dissociation of adsorbed SiICH3 into adsorbed CH3 and SiI on Si-terminated C49 TiSi2(021) (lattice parameters a < c < b) by harmonic transition-state theory on r2SCAN+rVV10//rev-vdW-DF2 (remark: the same calculation in rev-vdW-DF2 missed its lab check on barriers) => 200 °C forward rate constant, log10(k/s⁻¹) -0.8, 300 °C forward rate constant, log10(k/s⁻¹) 1.6, 400 °C forward rate constant, log10(k/s⁻¹) 3.3, log10(k_rev/s⁻¹) at 300 °C, per site at unit coverages -2.7
amorphous HfO2 with 6.7 OH per nm², surface O atom (bonded to 2 Hf, and to Hf of the adsorbate; 2.0 Å below the adsorbate-free surface's top heavy atom) beside the adsorbed product of the step O-H* + O-HfCl3* → (O)2HfCl2* + HCl (earlier: HfCl4 binds at O-H and loses Cl as HCl), coverage 0.84 per nm² by r2SCAN+rVV10 (remark: one small patch, and a learned potential made the glass; the product may have lower forms) => minimum O–Hf bond length 2.01 Å, longest O–Hf bond 2.04 Å, length of the O-Hf bond to the adsorbed species 2.24 Å
amorphous multicomponent oxide with In, Ga and Zn cations in a mole ratio of 2:1:3, Zn atom (bonded to 4 O; 3.09 Å from the defect) at an O vacancy (charge +2; the missing O was bonded to 2 In and 2 Zn; nearest metals In at 2.3 Å, In at 2.6 Å, Zn at 2.7 Å, Zn at 3.0 Å and Zn at 3.1 Å) by HSE06 on r2SCAN geometries (remark: such values missed their lab check; a learned potential made the glass) => ⁶⁷Zn quadrupolar coupling constant C_Q 16.9 MHz
the gas-phase dissociative ionization e⁻ + NbF5(NH3) → NbF4(NH3) + F⁺ + 2 e⁻ by CCSD(T)//ωB97X-D3(BJ) (remark: not checked against measurements) => thermodynamic threshold (T = 0 K) 22.82 eV
aqueous oxidation of the Si-Ge bond of Si(OH)2-Ge on an edge of a ten-atom cage cut from silicon and capped with H, as on a (100) face, with Si elsewhere (a cluster model of SiGe) by peracetic acid, 1 M etchant, +3 explicit H2O, multi-step oxidation by ωB97M-V/SMD//B3LYP-D4 (remark: this method missed its lab check) => electronic energy of the reactant complex relative to the isolated reactants -48.7 kJ mol⁻¹, ΔE_elec of TS1 (Si–O formation, H transfer) vs. separated reactants 2.3 kJ mol⁻¹, electronic energy of the intermediate adduct with respect to the isolated reactants -11.1 kJ mol⁻¹, SCF energy of TS2 relative to the separated reactants, Ge-O bond making with Si-Ge and O-O bond rupture -2.1 kJ mol⁻¹, electronic energy ΔE of the product complex referenced to the free reactants -505.3 kJ mol⁻¹
initially clean InP(110) after adsorption of 2.7 F atoms per nm², 1.47 nm² supercell by r2SCAN+rVV10 (remark: a rebuilt layer, which a real surface needn't reach; from a provisional projection) => mean F-In ICOHP for added F bonded to 1 In -5.41 eV, mean fluorine–indium bond order (ICOBI) for added fluorine bound to 1 In 0.62
ZrO2(-111) (monoclinic, clean surface), surface O atom (bonded to 2 Zr, and to Zn of the adsorbate; level with the adsorbate-free surface's top heavy atom) beside intact adsorbed ZnEt2, adsorbed at an areal density of 0.75/nm² by HSE06 ΔSCF on r2SCAN+rVV10 geometries (remark: its lab check passed, but had no case like this) => O 1s binding energy (referenced to the vacuum level of the adsorbate-free surface, calibrated to one measured line) 534.39 eV, O 1s chemical shift referenced to the substrate's own O 1s line -0.79 eV
α-quartz SiO2(0001) carrying 9.7 geminal silanols per nm² of surface, reaction O-H* + SiH3(NiPr2) → O-SiH3* + HNiPr2 (first ligand exchange), 1.44 nm² supercell by rev-vdW-DF2//r2SCAN+rVV10 (remark: not checked against measurements) => E_ads before reaction (negative = bound) -0.61 eV, ΔE_rxn from the separated reactants to the separated products -0.54 eV, reaction energy ΔE, separated reactants → adsorbed products (before desorption) -0.77 eV, desorption energy of the volatile product 0.23 eV
adsorbate-free Ru(0001), gain peak (mostly the C-H stretch of CH3 bonded to C; the higher in wavenumber of 2 such) in the infrared difference spectrum (after less before, reacting groups only, field normal to the surface, 20 cm-1 line width) of the step SiH3(NiPr2) → SiH3* + NiPr2*, 1.0 nm² surface cell by r2SCAN+rVV10 (remark: such values missed their lab check in r2SCAN+rVV10; the product may have lower forms) => harmonic vibrational frequency 3041 cm^-1
vanadium disilicide (P6_222), randomly distributed Si vacancies, 12.2 per 100 lattice sites, i.e. 18% of the Si sublattice, ferromagnetic initialization by LDA on PBEsol geometries (remark: the lattice partly rebuilt itself on relaxing; a cell changed shape, which a film might not allow) => g(EF), electronic density of states per atom at the Fermi level 0.62 states/(eV atom)
pre-reaction complex of the gas-phase protolysis HfF4 + CH3C(O)OH → Hf(CH3C(O)O)F3 + HF, singlet state by ωB97X-D3(BJ) => relative entropy at 298 K and 1 bar (vs. separated reactants) -155.6 J/(mol K), Hirshfeld partial charge summed over the first reactant's atoms -0.20 e
hydrogen-terminated InN(000-1) surface, reaction InCH3(g) + H* → InH(CH3)* (insertion in a surface bond) at a surface N atom, θ_H = 0.75 ML, cell area 1.30 nm² by r2SCAN+rVV10 => zero-point correction to Ea from the adsorbed state -0.17 eV, zero-point vibrational contribution to the energy of the activated complex, relative to the separated reactants -0.12 eV, zero-point energy correction to the adsorption energy before reaction 0.04 eV, zero-point correction to ΔE_rxn, from the separated reactants to the product -0.06 eV
a-GaZnO (Ga:Zn = 1:5), Zn atom (bonded to 4 O at 1.87 to 2.09 Å), defect-free quenched configuration #7 by DFT-r2SCAN (remark: such values missed their lab check; a learned potential made the glass) => ⁶⁷Zn quadrupolar coupling constant C_Q -26.0 MHz, quadrupolar asymmetry 0.57
wurtzite ZnO (P63mc), Cu on Zn's site next to Si on Zn's site, charge +2, spin 1/2, about C1 symmetry, nucleus: Si with 4 O at 1.64 to 1.67 Å, part of the defect, 3.54 Å from the atom with the most spin by PBEsol on HSE06 geometries (remark: the isotropic part lacks core polarization) => isotropic hyperfine constant a(²⁹Si) 0.65 MHz, silicon-29 dipolar hyperfine coupling constant (A∥ − A_iso)/2 -0.25 MHz
diffusion of the pair of substitutional Ge and a vacancy on Al sites along the Σ5 (310)[001] symmetric tilt grain boundary in L12 Al3Sc by DFT-r2SCAN (remark: not checked against measurements) => barrier height for diffusive migration along [001] 1.65 eV, barrier height for diffusive migration along [1-30] 2.42 eV, minimum migration barrier over directions, relative to the bulk value 0.43 eV, migration barrier in the easiest direction minus the bulk's, plus the segregation energy -1.22 eV
Mo(110) surface with a 1/2 ML (2×1) oxygen overlayer in threefold sites, C atom (in C4H9O; bonded to O and 3 C) of reacted Hf(OtBu)4 (split into C12H27HfO3 (on O) and C4H9O (on Mo)), adsorbed at an areal density of 0.55/nm² by r2SCAN ΔSCF on r2SCAN+rVV10 geometries (remark: not checked against measurements; other products may be lower) => core-level C 1s binding-energy shift (relative to C bonded to O and 3 C in gaseous Hf(OtBu)4, after adding the adsorbate-free surface's work function) -0.63 eV, initial-state part of the C 1s shift (relative to C bonded to O and 3 C in gaseous Hf(OtBu)4, after adding the adsorbate-free surface's work function) 1.27 eV, final-state (screening) part of the C 1s shift (relative to C bonded to O and 3 C in gaseous Hf(OtBu)4, after adding the adsorbate-free surface's work function) -1.90 eV
a-InGaO (In:Ga = 2:1), Ga atom (bonded to 4 O; 3.95 Å from the defect) at an O vacancy (charge +2; the missing O was bonded to 2 In and 2 Ga; nearest metals In at 2.1 Å, Ga at 2.2 Å, In at 2.2 Å, Ga at 2.5 Å and Ga at 3.7 Å) by HSE06 on r2SCAN geometries (remark: such values missed their lab check; a learned potential made the glass) => ⁷¹Ga C_Q 24.3 MHz
an extra Sn atom in organosilicate glass (SiCOH) with one methyl group to three Si, charge 0, mean over cells by PBEsol on r2SCAN geometries (remark: not checked against measurements; the glass is a bond-switching model; an electronic state is unsure) => overall barrier to travel 10 Å from the most stable position 1.87 eV
In2O3 (amorphous), In atom (bonded to 5 O; 2.69 Å from the defect) at interstitial H (charge -1; as a hydroxyl; nearest metals In at 2.3 Å, In at 2.7 Å, In at 2.7 Å, In at 2.8 Å and In at 3.1 Å) by LAK on r2SCAN geometries (remark: such values missed their lab check, which had only other elements; a learned potential made the glass; it may ionize in a larger cell; metals trap two of the electrons, and in HSE06 such forms are almost never as stable as charge +1; includes a lasting rearrangement of the glass) => ¹¹⁵In nuclear quadrupole coupling constant (C_Q) 147 MHz
h-boron nitride, magnesium–carbon complex (Mg_B–C_N), at the measured lattice, charge +1, spin 1/2, about Cs symmetry, nucleus: B with 3 N at 1.44 Å, 1.44 Å from the atom with the most spin, mean of 2 alike by r2SCAN on HSE06 geometries => ¹¹B quadrupolar coupling constant CQ 3.74 MHz, Voronoi spin population of the atom 0.003 electrons
gaseous Cu(OH)(iPr-amd), name: (N,N'-diisopropylacetamidinato)(hydroxo)copper by G0W0@ωB97X-D3(BJ)//ωB97X-D3(BJ) (remark: not checked against measurements) => electron binding energy of occupied level 19, numbered downward from the highest with degenerate levels taken together 12.5 eV, electron binding energy of occupied level 20, numbered downward from the highest with degenerate levels taken together 12.5 eV, electron binding energy of occupied level 21, numbered downward from the highest with degenerate levels taken together 12.5 eV, electron binding energy of occupied level 22, numbered downward from the highest with degenerate levels taken together 12.7 eV, electron binding energy of occupied level 23, numbered downward from the highest with degenerate levels taken together 12.8 eV, electron binding energy of occupied level 24, numbered downward from the highest with degenerate levels taken together 12.9 eV
an extra Ga atom in amorphous Ta3N5, Fermi level at mid-gap by PBEsol on r2SCAN geometries (remark: not checked against measurements; a learned potential made the glass) => most stable charge state 3 e
O-site Cl dopant in a-InGaZnO4 (270 K/ps quench), O site originally coordinated by Ga (1.84 Å), two Zn (2.05 and 2.18 Å) and In (2.14 Å) by DFT-HSE06 (remark: a learned potential made the glass; not checked against measurements; one site in one model; includes a lasting rearrangement of the glass) => Fermi level, counted upwards from the conduction band minimum, at which the ion takes two electrons and parts into a neutral O vacancy and a distant ion (charge +1) 0.34 eV
wurtzite gallium(III) nitride (P6_3mc), zinc–boron complex (Zn_Ga–B_Ga), charge 0, spin 1/2, about C1 symmetry, nucleus: N with 3 Ga at 1.93 to 1.94 Å, with the most spin by DFT-HSE06 => atomic p spin population ρp (PAW sphere) 0.530 electrons